DFT results

1. GaSb (F-43m), recoiling Sb atom, bonded to 4 Ga, 144-atom cell at 0 K, kicked about 3° off [100], 52° from pointing at a bonded neighbour, on a line that passes 2.0 Å from the Ga atom 4.7 Å ahead, one trajectory after a recoil of 14.3 eV: r²SCAN molecular dynamics number of Ga lattice sites left unoccupied 1, number of Sb lattice sites left unoccupied 0.00, number of surviving interstitials, off-site atoms and antisites 3, number of replacement atoms (excluding antisites) 0.00, final distance of the primary recoil atom from its original lattice site 5.3 Å